Computed values

HSE06+BSE run on TlSbF6 (space group C2/m), +0.5% biaxial strain in the (001) plane finished: binding energy of the lowest zero-momentum exciton = 2.438 eV, E_opt (first bright exciton) = 3.553 eV, BSE refractive index at 589 nm = 1.719
HSE06+BSE run on scheelite-type CaMoO4 (space group I41/a), +1.5% uniaxial strain along [110] finished: binding energy of the lowest zero-momentum exciton = 1.419 eV, E_opt (first bright exciton) = 3.956 eV, BSE refractive index at 589 nm = 2.075 [measured: unstrained CaMoO4 (powellite, I41/a): refractive index = 1.97 (at 589 nm, anisotropic crystal)]
HSE06+BSE run on ZrF4 (space group Fdd2) finished: binding energy of the lowest zero-momentum exciton = 3.805 eV, E_opt (first bright exciton) = 6.516 eV, BSE refractive index at 589 nm = 1.540 [measured: ZrF4 (phase not stated): refractive index = 1.59 (monoclinic)]
HSE06+BSE run on Zr3GeO8 (space group #121), biaxial ε∥ = +1%, (110) plane finished: binding energy of the lowest zero-momentum exciton = 0.591 eV, E_opt (first bright exciton) = 5.463 eV, BSE refractive index at 589 nm = 2.237
HSE06+BSE run on TlHCl (space group #139) finished: binding energy of the lowest zero-momentum exciton = 0.807 eV, E_opt (first bright exciton) = 3.564 eV, BSE refractive index at 589 nm = 2.115
HSE06+BSE run on Ba2GaTaO6 (space group Fm-3m) finished: binding energy of the lowest zero-momentum exciton = 0.807 eV, BSE refractive index at 589 nm = 2.215
HSE06+BSE run on AuPbCl3 (space group #6) finished: binding energy of the lowest zero-momentum exciton = 1.161 eV, E_opt (first bright exciton) = 3.532 eV, BSE refractive index at 589 nm = 2.200
G0W0+BSE run on CsCl2 (space group #12) finished: binding energy of the lowest zero-momentum exciton = 2.345 eV, E_opt (first bright exciton) = 3.794 eV